DFT results

UGeSe [I4/mmm], +1% uniaxial strain along [001]; PBEsol+SOC (remark: doubtful); mean density of states in a window of roughly ±0.2 eV centred on E_F: 1.456 states/eV per atom; max. atomic spin moment m_s: 1.288 μ_B; maximum on-site orbital magnetic moment (absolute value): 1.800 μ_B; vs measured: unstrained UGeSe (UGeTe type, I4/mmm): ordered moment = 0.3 μB (for U)
AlBSb2 [R3m], +1.5% biaxial strain in the (10-10) plane; PBEsol; mean density of states in a window of roughly ±0.2 eV centred on E_F: 0.067 states/eV per atom; elastic strain energy: 4.895 meV/atom; ⟨σ_∥⟩ (tension positive): 2.192 GPa
RuPd3Ni2Si3 [Amm2]; WC; mean density of states in a window of roughly ±0.2 eV centred on E_F: 0.500 states/eV per atom
Ga₃BNAs₃ [Cm]; PBEsol; mean density of states in a window of roughly ±0.2 eV centred on E_F: 0.113 states/eV per atom
Al₃PtW₂ [R3̄m], using the Ta₂PtAl₃ cell parameters; LDA; mean density of states in a window of roughly ±0.2 eV centred on E_F: 0.472 states/eV per atom
AuNb₂C [P6₃/mmc]; vdW-DF-cx; mean density of states in a window of roughly ±0.2 eV centred on E_F: 0.534 states/eV per atom
Pb₃GeO [Pm3̄m]; rMGGAC (remark: doubtful); mean density of states in a window of roughly ±0.2 eV centred on E_F: 0.230 states/eV per atom
AlAuV₄Si₂ [P6̄m2]; OFR2; mean density of states in a window of roughly ±0.2 eV centred on E_F: 0.748 states/eV per atom
OsSe₄ [C2/m]; r2SCAN; mean density of states in a window of roughly ±0.2 eV centred on E_F: 0.268 states/eV per atom
CuCo3Au3In3 [P3m1]; v2-sregTM; mean density of states in a window of roughly ±0.2 eV centred on E_F: 0.626 states/eV per atom; spin polarization P close to the Fermi level: -34.59 %; max. atomic spin moment m_s: 1.596 μ_B
Fe5Pt4Pd [Pmmm]; r2SCAN; mean density of states in a window of roughly ±0.2 eV centred on E_F: 0.579 states/eV per atom; spin polarization P close to the Fermi level: -49.31 %; max. atomic spin moment m_s: 3.195 μ_B
Bi₂GaZr₃Hf₃ [P6̄2m], +4.5% (112̄0) biaxial strain, out-of-plane dimension fixed; PBEsol; mean density of states in a window of roughly ±0.2 eV centred on E_F: 0.408 states/eV per atom; elastic strain energy: 61.79 meV/atom; ⟨σ_∥⟩ (tension positive): 9.106 GPa